formula & space group & system & theory & remark & electron effective mass [electron masses] & experiment \\
\hline
wurtzite CdSe & P63mc & (0001) in-plane biaxial strain of -3% & DFT (PBEsol) & - & 0.05 & unstrained CdSe (P63mc): electron mass = 0.13 m_e (mean value) \\
InB3N4 & P-43m & - & GFN1-xTB (tight binding) & - & 0.65 & - \\
3C-SiC & F-43m & +1% uniaxial deformation along [001] & mBJ & - & 0.32 & unstrained SiC (zincblende, F-43m): electron mass = 0.31 m_e \\
rocksalt SrS & Fm-3m & (001) in-plane biaxial strain of +1.2% & DFT (PBE) & doubtful & 0.42 & - \\
rhombohedral sodium scandium selenide NaScSe2 & R-3m & - & DFT (PBE) & - & 0.69 & - \\
Sr2ZnN2 & I4/mmm & - & WC & - & 0.31 & - \\
Li2PtCl6 & Fm-3m & - & DFT (PBEsol) & - & 0.51 & - \\
cubic lithium fluoride LiF & Fm-3m & +1% uniaxial deformation along [001] & DFT (PBE) & - & 0.81 & - \\
hexagonal potassium oxide KO & P63/mmc & - & GLLB-SC & - & 1.20 & - \\
zincblende InP & F-43m & (001) in-plane biaxial strain of -1.5% & vdW-DF-C09 & - & 0.04 & unstrained InP (zincblende, F-43m): electron mass = 0.08 m_e (298 K) \\
rhombohedral C1 N1 Na1 O1 & R3m & - & DFT (LDA) & - & 0.64 & - \\
tetragonal scandium aluminum nitride ScAlN2 & P4/mmm & - & DFT (PBEsol) & - & 0.21 & - \\
HgZnS2 & P3m1 & - & DFT (PBEsol) & - & 0.06 & - \\
MgHgS2 & P-4m2 & - & DFT (PBEsol) & - & 0.15 & - \\
wurtzite AlN & P63mc & - & mBJ & - & 0.34 & - \\
cubic potassium phosphide K3P & Fm-3m & - & WC & - & 0.16 & - \\
defect chalcopyrite CdGa2Te4 & I-4 & - & DFT (LDA) & - & 0.30 & - \\
β-cristobalite SiO2 & I-42d & (001) in-plane biaxial strain of +2% & DFT (PBEsol) & - & 0.56 & SiO2 (amorphous): electron mass = 0.5 m_e (film, tunnelling effective mass, thermally grown thin oxide, Fowler-Nordheim tunnelling) \\
berndtite (SnS2) & P-3m1 & ε_biax = -1.5% in the (0001) plane, all other strains zero & PBE+D3 & - & 0.41 & - \\
cubic Na8 O1 S3 & Pm-3m & - & DFT (PBEsol) & - & 0.29 & - \\
lithium niobite (LiNbO2) & - & - & optB86b-vdW & - & 1.67 & - \\
rocksalt BaTe & Fm-3m & +0.75% uniaxial deformation along [110] & rSCAN & doubtful & 0.37 & - \\
tetragonal magnesium zinc oxide MgZnO2 & P-4m2 & (100) in-plane biaxial strain of +1.6% & PW91 & - & 0.25 & - \\
cubic Rb2S & - & uniaxially strained by +2.25% along [001], zero transverse strain & DFT (PBEsol) & - & 0.34 & - \\
perovskite KTaO3 & - & - & SCAN & - & 0.42 & electron mass = 0.69 m_e (perovskite) \\
perovskite KZnF3 & Pm-3m & - & DFT (PBEsol) & - & 0.44 & - \\
rocksalt AgCl & Fm-3m & at 2 GPa & DFT (r2SCAN) & - & 0.28 & AgCl (Fm-3m) at ambient pressure: electron mass = 0.43 m_e (polaron mass, cyclotron resonance) \\
monoclinic B2 N1 P1 & Cm & - & DFT (PBEsol) & doubtful & 0.42 & - \\
B4 MgO & - & - & DFT (LDA) & - & 0.35 & - \\
antifluorite Li2S & Fm-3m & - & mBJ & - & 0.44 & - \\
trigonal calcium zinc phosphide CaZn2P2 & P-3m1 & - & PBEsol+D3(BJ) & - & 0.32 & - \\
γ-Mg2GeO4 & - & (001) in-plane biaxial strain of +1.5% & DFT (PBEsol) & - & 0.31 & - \\